Q: What does LAK ΔSCF on r2SCAN geometries give for a Ga atom (neighbours O at 1.80, 1.89 and 1.90 Å; H at 1.58 Å; nearest metal In at 3.05 Å; 1.58 Å from the defect) at an O vacancy holding one H (charge +1; as H on metal; the missing O was bonded to 1 In, 2 Ga and 1 Zn; nearest metals Ga at 1.7 Å, In at 2.5 Å, Ga at 2.6 Å, Zn at 2.7 Å and Ga at 3.4 Å) in amorphous InGaZnO4 of low density (5.53 g/cm³) (remark: not checked against measurements; a learned potential made the glass; without the cell's charged background, about 0.2 eV higher per unit of positive charge)?
A: The Ga 2p XPS binding energy shift vs. the mean over Ga atoms in the defect-free film is -0.31 eV.